DFT results

Q: What does GGA-PBE give for a sheet of HfZrSnS6 (+2.4% biaxial strain in its plane)?
A: The valence band maximum below the vacuum level is 6.79 eV.

Q: What does GGA-PBEsol give for a 2D slab of Sb2SeTe2 (isotropic in-plane strain of +2.4%) (remark: doubtful)?
A: The valence band maximum below the vacuum level is 5.09 eV.

Q: What does GGA-PBEsol give for a 2D slab of SnPtS4 (uniaxial strain of +3% parallel to the shortest primitive vector)?
A: The valence band maximum below the vacuum level is 6.21 eV.

Q: What does r2SCAN meta-GGA give for a 2D slab of WMoSe4?
A: The valence band maximum below the vacuum level is 5.22 eV.

Task: estimate the rSCAN result for a sheet of Mo2S3Se (remark: doubtful).
Answer: valence band maximum below the vacuum level 5.81 eV

Task: estimate the HSE06@PBE result for a sheet of SnS2.
Answer: valence band maximum below the vacuum level 7.38 eV

Q: What does HSE03 give for a 2D slab of AsSbSTe2 (remark: doubtful)?
A: The valence band maximum below the vacuum level is 5.96 eV.

Task: estimate the r2SCAN meta-GGA result for a 2D slab of SnSSe.
Answer: valence band maximum below the vacuum level 6.50 eV

Q: What does r2SCAN meta-GGA give for a sheet of GaSe (+1.2% biaxial strain in its plane)?
A: The valence band maximum below the vacuum level is 5.99 eV.

Q: What does HSE06@PBE give for a 2D slab of indium monotelluride (InTe)?
A: The valence band maximum below the vacuum level is 5.74 eV.

Task: estimate the HSE06 hybrid DFT result for a 2D slab of WMoTe4 (isotropic in-plane strain of +0.8%).
Answer: valence band maximum below the vacuum level 5.14 eV

Q: What does WC give for a sheet of BiSbTe3 (+1.5% biaxial strain in its plane)?
A: The valence band maximum below the vacuum level is 5.25 eV.

Q: What does DFT-LDA give for a 2D slab of germanium phosphide (GeP) (isotropic in-plane strain of +0.5%)?
A: The valence band maximum below the vacuum level is 5.83 eV.

Task: estimate the HSE06 hybrid DFT result for a 2D slab of CoNbS4 (remark: doubtful: the step to a band edge, which was taken from another method's bands, may not hold here).
Answer: valence band maximum below the vacuum level 6.07 eV

Q: What does GGA-PBEsol give for a 2D slab of In6Se5S?
A: The valence band maximum below the vacuum level is 6.08 eV.

Q: What does GGA-PBE give for a 2D slab of W2S3Se (εxx = +3%, other strain components zero, x ∥ shortest lattice vector) (remark: doubtful)?
A: The valence band maximum below the vacuum level is 5.35 eV.

Task: estimate the HSE03 result for a 2D slab of HfZrS2Se2 (isotropic in-plane strain of +2%).
Answer: valence band maximum below the vacuum level 6.40 eV

Task: estimate the rSCAN result for a 2D slab of Cd2AsBr (remark: doubtful).
Answer: valence band maximum below the vacuum level 4.55 eV

Q: What does LAK give for a sheet of Ge2SSe (+4% uniaxial strain along a shortest lattice vector) (remark: doubtful)?
A: The valence band maximum below the vacuum level is 4.42 eV.

Q: What does PW91 give for a 2D slab of Bi2GaSbTe6?
A: The valence band maximum below the vacuum level is 5.19 eV.

Task: estimate the GGA-PBE result for a 2D slab of BiSb5Te9 (uniaxial strain of +1% in the sheet plane, transverse to the shortest primitive vector).
Answer: valence band maximum below the vacuum level 5.09 eV

Q: What does GGA-PBE give for a 2D slab of copper tungsten sulfide (Cu2WS4)?
A: The valence band maximum below the vacuum level is 5.56 eV.

Task: estimate the GGA-PBEsol result for a sheet of MoSe2.
Answer: valence band maximum below the vacuum level 5.52 eV

Q: What does GGA-PBEsol give for a 2D slab of LaOBiS2 (isotropic in-plane strain of +2%)?
A: The valence band maximum below the vacuum level is 5.45 eV.

Task: estimate the HSE06@PBE result for a 2D slab of WSSe (isotropic in-plane strain of +0.8%) (remark: doubtful).
Answer: valence band maximum below the vacuum level 5.98 eV

Q: What does DFT-LDA give for a sheet of HfZr2S6?
A: The valence band maximum below the vacuum level is 6.51 eV.

Q: What does r2SCAN meta-GGA give for a sheet of AlI3 (+2% biaxial strain in its plane)?
A: The valence band maximum below the vacuum level is 6.63 eV.

Task: estimate the GGA-PBE result for a 2D slab of BiSbI6.
Answer: valence band maximum below the vacuum level 6.17 eV

Q: What does PBE+rVV10L give for a sheet of BiSbSeTe2 (remark: doubtful)?
A: The valence band maximum below the vacuum level is 5.17 eV.

Q: What does GGA-PBEsol give for a 2D slab of tungsten telluride (WTe2) (uniaxial strain of -1.6% in the sheet plane, transverse to the shortest primitive vector)?
A: The valence band maximum below the vacuum level is 4.74 eV.

Q: What does HSE06@PBE give for a 2D slab of PtZrSSe3 (isotropic in-plane strain of -0.75%) (remark: doubtful)?
A: The valence band maximum below the vacuum level is 5.73 eV.

Task: estimate the DFT-LDA result for a 2D slab of BiInTe3 (remark: doubtful).
Answer: valence band maximum below the vacuum level 5.28 eV